Simulation summary

Compound  Space group  System  Method  Remark  Result
orthorhombic CaZnFe2Ti4O12  Immm  double counting: following, bands: pbesol, kelvin: 600, wavelength: 633  PBEsol+DMFT at 600 K with no U on the anions  -  paramagnetic band gap in the DMFT optical calculation 0.4 eV; 633 nm optical reflectivity within DMFT 24 %; α_DMFT(λ = 633 nm) 7.7 per μm; photon energy at which an insulator's DMFT absorption coefficient reaches 5 μm⁻¹ 1.4 eV; α_sol (200 nm insulator film, DMFT) 64 %
orthorhombic Ca2VO3  Immm  double counting: following, bands: r2scan, kelvin: 600, wavelength: 633  r2SCAN+DMFT at 600 K with no U on the anions  -  paramagnetic band gap in the DMFT optical calculation 2.4 eV; 633 nm optical reflectivity within DMFT 12 %; α_DMFT(λ = 633 nm) 0.0 per μm; photon energy at which an insulator's DMFT absorption coefficient reaches 5 μm⁻¹ 3.3 eV; solar absorptance αs of a 200 nm thick film (DMFT) 5.1 %
monoclinic MnVO4  C2/c  double counting: following, bands: r2scan, kelvin: 600, wavelength: 633  r2SCAN+DMFT at 600 K with no U on the anions  -  paramagnetic band gap in the DMFT optical calculation 1.2 eV; 633 nm optical reflectivity within DMFT 18 %; α_DMFT(λ = 633 nm) 3.6 per μm; photon energy at which an insulator's DMFT absorption coefficient reaches 5 μm⁻¹ 2.1 eV; solar absorptance αs of a 200 nm thick film (DMFT) 40.1 %
monoclinic Bi5Fe2O12  C2/m  double counting: following, bands: pbesol, kelvin: 600, wavelength: 633  PBEsol+DMFT at 600 K with no U on the anions  as a metal, which may be false  paramagnetic band gap in the DMFT optical calculation 0.0 eV; 633 nm optical reflectivity within DMFT 23 %; α_DMFT(λ = 633 nm) 14.4 per μm; conductivity spectral weight from 0 to 0.5 eV in DMFT, normalised to its band-theory value 34 %; solar absorptivity of the planar metal surface from dynamical mean-field theory 76 %; visible light transmittance of a 10 nm metal film (DMFT) 68 %